At the PET-OMat-S (machine-learned potential) level, Nb₈Os [I4/mmm] shows a Hill-averaged shear modulus G_H of 42.72 GPa, a Young's modulus E in the Hill approximation of 119.3 GPa, a C11 of 279.9 GPa, a C12 of 142.2 GPa, a C13 of 148.6 GPa and a C33 of 281.0 GPa.
At the r2SCAN meta-GGA level, vacancy-ordered double perovskite Cs₂SnCl₆ [Fm-3m] shows a Hill-averaged shear modulus G_H of 6.41 GPa, a Young's modulus E in the Hill approximation of 16.28 GPa, a C11 of 18.03 GPa, a C12 of 8.69 GPa and a C44 of 7.93 GPa.
At the r2SCAN meta-GGA level, PdPtLiZn [I4/mmm] shows a Hill-averaged shear modulus G_H of 57.20 GPa, a Young's modulus E in the Hill approximation of 149.9 GPa, a C11 of 220.0 GPa, a C12 of 63.71 GPa, a C13 of 104.2 GPa and a C33 of 201.2 GPa.
At the DFT (PBEsol) level, Pb3STe2 [P-3m1] shows a Hill-averaged shear modulus G_H of 28.05 GPa, a Young's modulus E in the Hill approximation of 70.64 GPa, a Poisson's ratio ν_H in the Hill approximation of 0.259, a longitudinal wave velocity of the polycrystalline aggregate of 3.243 km s⁻¹ and a shear sound speed (polycrystalline) of 1.849 km s⁻¹.
According to r2SCAN meta-GGA, ordered Rb₂MgSn₀.₅Si₀.₅ [Amm2] (constrained to the Cs₄Mg₂SnSi lattice) has a Hill-averaged shear modulus G_H of 4.80 GPa, a Young's modulus E in the Hill approximation of 12.07 GPa, a Poisson's ratio ν_H in the Hill approximation of 0.257, a longitudinal wave velocity of the polycrystalline aggregate of 2.439 km s⁻¹ and a shear sound speed (polycrystalline) of 1.395 km s⁻¹.
According to PET-MAD-S 1.6 (machine-learned potential), CuPt-ordered InP₀.₅As₀.₅ has a Hill-averaged shear modulus G_H of 26.45 GPa, a Young's modulus E in the Hill approximation of 69.23 GPa, a ΔE relative to P3m1 of -8.40 meV atom⁻¹, a Poisson's ratio ν_H in the Hill approximation of 0.309, an empirically predicted hardness H_V of 3.994 GPa and a longitudinal wave velocity of the polycrystalline aggregate of 4.307 km s⁻¹.
At the PET-OMAD-S (machine-learned potential) level, ordered LuSc₁.₅Ga₀.₅N₃ [Pm] shows a Hill-averaged shear modulus G_H of 138.2 GPa, a Young's modulus E in the Hill approximation of 335.0 GPa, a Poisson's ratio ν_H in the Hill approximation of 0.212, a longitudinal wave velocity of the polycrystalline aggregate of 6.991 km s⁻¹, a shear sound speed (polycrystalline) of 4.224 km s⁻¹ and a Debye temperature (elastic) of 617.5 K.
At the PET-OMat-S (machine-learned potential) level, ordered Mg₀.₂₅Cd₀.₂₅Hg₀.₅Se [P3m1] (30% unlike-species pairs, P3m1 ordering) shows a Hill-averaged shear modulus G_H of 14.93 GPa, a Young's modulus E in the Hill approximation of 40.17 GPa, a C11 of 64.72 GPa, a C12 of 36.42 GPa, a C13 of 29.32 GPa and a C33 of 69.60 GPa.
At the r2SCAN meta-GGA level, MoInO4 [Cmmm] shows a Hill-averaged shear modulus G_H of 86.49 GPa, a Young's modulus E in the Hill approximation of 227.8 GPa, a largest local magnetic moment (spin contribution) of 0.910 Bohr magnetons, a Poisson's ratio ν_H in the Hill approximation of 0.317, a longitudinal wave velocity of the polycrystalline aggregate of 7.161 km s⁻¹ and a shear sound speed (polycrystalline) of 3.708 km s⁻¹.
At the DFT (PBEsol) level, ZnHg3Te4 [P-43m] shows a Hill-averaged shear modulus G_H of 15.69 GPa, a Young's modulus E in the Hill approximation of 42.08 GPa, a C11 of 56.46 GPa, a C12 of 37.90 GPa, a C44 of 22.30 GPa and a Poisson's ratio ν_H in the Hill approximation of 0.341.
At the GFN1-xTB (tight binding) level, In₃PAs₂ [I-4m2] shows a Hill-averaged shear modulus G_H of 16.73 GPa, a Young's modulus E in the Hill approximation of 45.75 GPa, a C11 of 83.55 GPa, a C12 of 38.72 GPa, a C13 of 49.51 GPa and a C33 of 73.45 GPa.
According to MEAM (force field), Mn2Fe5Co [P4mm] has a Hill-averaged shear modulus G_H of 72.17 GPa, a Young's modulus E in the Hill approximation of 189.5 GPa, a C11 of 214.2 GPa, a C12 of 148.3 GPa, a C13 of 139.1 GPa and a C33 of 236.6 GPa.